| Formula | System | Method | Remark | Result |
|---|---|---|---|---|
| V-doped 2H-MoSe2 (P63/mmc, 12.5% of Mo sites substituted, 2.0×10²¹ cm⁻³) | layered bulk crystal, periodic neutral dopants, pristine r2SCAN+rVV10 cell, no SOC | LAK on r2SCAN+rVV10 geometries | not checked against measurements | energy of the conduction valley at 0.25 of the way from K to H relative to the band edge (undoped host) 0.172 eV; change on doping in the energy of the conduction valley at 0.25 of the way from K to H relative to the band edge -0.054 eV; depth of the valence valley at K below the valence band edge (undoped host) 0.315 eV; change on doping in the depth of the valence valley at K below the valence band edge 0.078 eV |
| 2H-stacked WS2 (P63/mmc) in which niobium substitutes for 3.12% of the tungsten atoms (impurity density 5.7×10²⁰ cm⁻³) | layered bulk crystal, periodic neutral dopants, pristine r2SCAN+rVV10 cell, no SOC | r2SCAN on r2SCAN+rVV10 geometries | not checked against measurements | energy of the conduction valley at 0.25 of the way from K to H relative to the band edge (undoped host) 0.168 eV; change on doping in the energy of the conduction valley at 0.25 of the way from K to H relative to the band edge 0.014 eV |
| 2H-MoSe2 (P63/mmc) with 6.25% of the Se atoms replaced by As (2.0×10²¹ cm⁻³) | layered bulk crystal, periodic neutral dopants, pristine r2SCAN+rVV10 cell, no SOC | LAK on r2SCAN+rVV10 geometries | not checked against measurements | energy of the conduction valley at 0.25 of the way from K to H relative to the band edge (undoped host) 0.172 eV; change on doping in the energy of the conduction valley at 0.25 of the way from K to H relative to the band edge 0.012 eV; depth of the valence valley at K below the valence band edge (undoped host) 0.315 eV; change on doping in the depth of the valence valley at K below the valence band edge 0.181 eV |
| 2H-stacked WS2 (P63/mmc) in which arsenic substitutes for 1.56% of the sulfur atoms (impurity density 5.7×10²⁰ cm⁻³) | layered bulk crystal, periodic neutral dopants, pristine r2SCAN+rVV10 cell, no SOC | r2SCAN on r2SCAN+rVV10 geometries | not checked against measurements | energy of the conduction valley at 0.25 of the way from K to H relative to the band edge (undoped host) 0.168 eV; change on doping in the energy of the conduction valley at 0.25 of the way from K to H relative to the band edge 0.010 eV |
| 2H-stacked MoSe2 (P63/mmc) in which niobium substitutes for 3.12% of the molybdenum atoms (impurity density 5.0×10²⁰ cm⁻³) | layered bulk crystal, periodic neutral dopants, pristine r2SCAN+rVV10 cell, no SOC | LAK on r2SCAN+rVV10 geometries | not checked against measurements | energy of the conduction valley at 0.25 of the way from K to H relative to the band edge (undoped host) 0.172 eV; change on doping in the energy of the conduction valley at 0.25 of the way from K to H relative to the band edge 0.006 eV; depth of the valence valley at K below the valence band edge (undoped host) 0.315 eV; change on doping in the depth of the valence valley at K below the valence band edge -0.048 eV |
| 2H-WSe2 (P63/mmc) with P on 6.25% of the Se sites (2.0×10²¹ cm⁻³) | bulk layered crystal, periodic array of neutral dopants, at the undoped r2SCAN+rVV10 lattice, no spin-orbit coupling | HSE06 on r2SCAN+rVV10 geometries | not checked against measurements | energy of the conduction valley at 0.25 of the way from K to H relative to the band edge (undoped host) 0.259 eV; change on doping in the energy of the conduction valley at 0.25 of the way from K to H relative to the band edge -0.087 eV; depth of the valence valley at K below the valence band edge (undoped host) 0.192 eV; change on doping in the depth of the valence valley at K below the valence band edge 0.368 eV |
| 2H-WSe2 (P63/mmc) with 6.25% of the Se atoms replaced by N (2.0×10²¹ cm⁻³) | layered bulk crystal, periodic neutral dopants, pristine r2SCAN+rVV10 cell, no SOC | HSE06 on r2SCAN+rVV10 geometries | not checked against measurements; its carriers are neither clearly free nor bound | energy of the conduction valley at 0.25 of the way from K to H relative to the band edge (undoped host) 0.260 eV; depth of the valence valley at K below the valence band edge (undoped host) 0.192 eV |
| 2H-WS2 (P63/mmc) with Nb on 4.17% of the W sites (7.7×10²⁰ cm⁻³) | bulk layered crystal, periodic array of neutral dopants, at the undoped r2SCAN+rVV10 lattice, no spin-orbit coupling | LAK on r2SCAN+rVV10 geometries | not checked against measurements | energy of the conduction valley at 0.25 of the way from K to H relative to the band edge (undoped host) 0.163 eV; change on doping in the energy of the conduction valley at 0.25 of the way from K to H relative to the band edge 0.030 eV |
| 2H-WSe2 (P63/mmc) with As on 1% of the Se sites (3.2×10²⁰ cm⁻³) | bulk layered crystal, periodic array of neutral dopants, at the undoped r2SCAN+rVV10 lattice, no spin-orbit coupling | LAK on r2SCAN+rVV10 geometries | not checked against measurements | energy of the conduction valley at 0.25 of the way from K to H relative to the band edge (undoped host) 0.260 eV; change on doping in the energy of the conduction valley at 0.25 of the way from K to H relative to the band edge -0.002 eV; depth of the valence valley at K below the valence band edge (undoped host) 0.223 eV; change on doping in the depth of the valence valley at K below the valence band edge -0.011 eV |
| 2H-MoSe2 (P63/mmc) with Nb on 4.17% of the Mo sites (6.7×10²⁰ cm⁻³) | bulk layered crystal, periodic array of neutral dopants, at the undoped r2SCAN+rVV10 lattice, no spin-orbit coupling | r2SCAN on r2SCAN+rVV10 geometries | not checked against measurements | energy of the conduction valley at 0.25 of the way from K to H relative to the band edge (undoped host) 0.179 eV; change on doping in the energy of the conduction valley at 0.25 of the way from K to H relative to the band edge 0.013 eV; depth of the valence valley at K below the valence band edge (undoped host) 0.323 eV; change on doping in the depth of the valence valley at K below the valence band edge -0.060 eV |
| 2H-MoSe2 (P63/mmc) with Nb on 12.5% of the Mo sites (2.0×10²¹ cm⁻³) | bulk layered crystal, periodic array of neutral dopants, at the undoped r2SCAN+rVV10 lattice, no spin-orbit coupling | HSE06 on r2SCAN+rVV10 geometries | not checked against measurements | energy of the conduction valley at 0.25 of the way from K to H relative to the band edge (undoped host) 0.171 eV; change on doping in the energy of the conduction valley at 0.25 of the way from K to H relative to the band edge 0.034 eV; depth of the valence valley at K below the valence band edge (undoped host) 0.274 eV; change on doping in the depth of the valence valley at K below the valence band edge 0.081 eV |
| 2H-stacked WS2 (P63/mmc) in which tantalum substitutes for 4.17% of the tungsten atoms (impurity density 7.7×10²⁰ cm⁻³) | layered bulk crystal, periodic neutral dopants, pristine r2SCAN+rVV10 cell, no SOC | TASK on r2SCAN+rVV10 geometries | not checked against measurements | energy of the conduction valley at 0.25 of the way from K to H relative to the band edge (undoped host) 0.022 eV; change on doping in the energy of the conduction valley at 0.25 of the way from K to H relative to the band edge 0.036 eV |